PbTl2Se2O8 in R-3m was studied in HSE06, where its calculated E_gap equals 4.96 eV.